Calculated properties

crystal & space group & case & functional & work function φ [eV] & observed \\
\hline
tungsten(IV) oxide (WO2) & Fm-3m & (111) surface plane, t_film = 14.1 Å & vdW-DF3-opt2 & 3.83 & WO2 (P21/c): work function 4.95 eV \\